Within MS2, the neutral potassium vacancy (VK) (14-fold site) in rhombohedral K3Cu3As2 [R-3m] (32-site supercell, all Δμ = 0 relative to the elemental phases) (remark: doubtful: it includes the strain energy of another functional's geometry) is found to have a formation energy E_f of 1.71 eV.

Within PBEsol, a neutral zirconium antisite on the bismuth site (ZrBi) in tetragonal Sc2Zr2BiAs [I4mm] (30-site supercell, all Δμ = 0 relative to the elemental phases) is found to have a formation energy E_f of 3.24 eV.

Within r2SCAN, a neutral aluminum antisite on the hafnium site (AlHf) in cubic HfTaAl4 [F-43m] (48-site supercell, all Δμ = 0 relative to the elemental phases) is found to have a formation energy E_f of 1.79 eV.

Within r2SCAN+rVV10, the neutral zinc vacancy (VZn) in tetragonal ScPt2Zn [I4/mmm] (32-site supercell, all Δμ = 0 relative to the elemental phases) is found to have a formation energy E_f of 1.51 eV.

Within PBEsol, a neutral Al vacancy in Ga4Al3Sb7 [R3] (28-atom cell, from the pure elements) is found to have a formation energy E_f of 2.25 eV.

Within GAM, the neutral tellurium vacancy (Vac_{Te}) (site 6 of 8) in trigonal WMo2VTe8 [P3m1] (36-site supercell, all Δμ = 0 relative to the elemental phases) (remark: doubtful: it includes the strain energy of another functional's geometry) is found to have a formation energy E_f of -0.54 eV.

Within r2SCAN+rVV10, a neutral Te vacancy in Rb2PbTe2 [Ibam] (30-atom cell, from the pure elements) (remark: doubtful: it includes the strain energy of another functional's geometry) is found to have a formation energy E_f of 2.41 eV.

Within PET-OMAD-S (machine-learned potential), the neutral gallium vacancy (VGa) (site 1 of 4) in rhombohedral Ga4AlAs4Sb [R3m] (30-site supercell, all Δμ = 0 relative to the elemental phases) is found to have a formation energy E_f of 2.64 eV.

Within HSE06, a neutral arsenic antisite on the aluminum site (AsAl) (site 4 of 7) in rhombohedral Al7P6As [R3m] (56-site supercell, all Δμ = 0 relative to the elemental phases) (remark: doubtful: it includes the strain energy of another functional's geometry) is found to have a formation energy E_f of 3.14 eV.

A neutral tantalum antisite on the zirconium site (TaZr) (site 3 of 3) in monoclinic Zr3TaWC5 [Cm] (30-site supercell, all Δμ = 0 relative to the elemental phases) was studied in optPBE-vdW (remark: doubtful: it includes the strain energy of another functional's geometry), where its formation energy E_f equals 0.45 eV.

Within PET-OMat-S (machine-learned potential), the neutral nitrogen interstitial (N_{i}) in trigonal neptunium trihydride (NpH3) [P-3m1] (48-site supercell, μ_H at the H-rich limit) is found to have a formation energy E_f of -1.96 eV.

Within MACE-MPA-0 (machine-learned potential), the neutral hydrogen interstitial (H_{i}) in tetragonal NbWMo14 [P4/mmm] (32-site supercell, all Δμ = 0 relative to the elemental phases) is found to have a formation energy E_f of 0.40 eV.

Within r2SCAN+rVV10, a neutral Ni-on-Al antisite (site 3 of 3) in Y2NiAl8 [P4/mmm] (33-atom cell, from the pure elements) (remark: doubtful: it includes the strain energy of another functional's geometry) is found to have a formation energy E_f of 0.49 eV.

The neutral molybdenum vacancy (VMo) (site 1 of 3) in trigonal TaMo3Se7Te [P3m1] (36-site supercell, all Δμ = 0 relative to the elemental phases) was studied in PET-OMAD-S (machine-learned potential) (remark: doubtful: it includes the strain energy of another functional's geometry), where its formation energy E_f equals 3.53 eV.

Within PBEsol, the neutral niobium vacancy (VNb) (site 2 of 4) in monoclinic ordered NbAs0.5P0.5 [C2] (36-site supercell, all Δμ = 0 relative to the elemental phases) (remark: doubtful) is found to have a formation energy E_f of 4.36 eV.

Within LDA, the neutral selenium vacancy (VSe) in tetragonal CaLaSe2 [I41/amd] (32-site supercell, all Δμ = 0 relative to the elemental phases) (remark: doubtful: it includes the strain energy of another functional's geometry) is found to have a formation energy E_f of 4.81 eV.

Within r2SCAN+D3(BJ), a neutral Pt-on-Zr antisite in Zr2PtS6 [P-3m1] (36-atom cell, from the pure elements) is found to have a formation energy E_f of 5.14 eV.

The neutral platinum vacancy (VPt) (4-fold site) in tetragonal Ca2RhPt3Si4 [P-4m2] (40-site supercell, all Δμ = 0 relative to the elemental phases) was studied in PBEsol, where its formation energy E_f equals 2.97 eV.

Within r2SCAN+D3(BJ)-ATM, the neutral indium vacancy (VIn) (site 3 of 6) in rhombohedral In6AlP6Sb [R3m] (42-site supercell, all Δμ = 0 relative to the elemental phases) (remark: doubtful: it includes the strain energy of another functional's geometry) is found to have a formation energy E_f of 1.51 eV.

Within r2SCAN+rVV10, a neutral selenium antisite on the tellurium site (SeTe) (site 1 of 3) in trigonal Cd6S2SeTe3 [P3m1] (36-site supercell, all Δμ = 0 relative to the elemental phases) is found to have a formation energy E_f of -0.53 eV.

A neutral P-on-Te antisite (site 2 of 2) in Y4SnPTe2 [P2/m] (32-atom cell, from the pure elements) was studied in PBEsol, where its formation energy E_f equals -0.27 eV.

Within PET-OMat-S (machine-learned potential), a neutral Mn-on-B antisite in MnB2 [P6/mmm] (24-atom cell, Mn-rich) is found to have a formation energy E_f of 2.38 eV.

Within MACE-MPA-0 (machine-learned potential), a neutral zinc antisite on the gallium site (ZnGa) in rhombohedral Zr2ZnGa3 [R-3m] (24-site supercell, all Δμ = 0 relative to the elemental phases) is found to have a formation energy E_f of 0.15 eV.

Within HSE06, the neutral tin vacancy (VSn) in a sheet of LiSnBr3 (20-site supercell, all Δμ = 0 relative to the elemental phases) (remark: doubtful: it includes the strain energy of another functional's geometry) is found to have a formation energy E_f of 2.00 eV.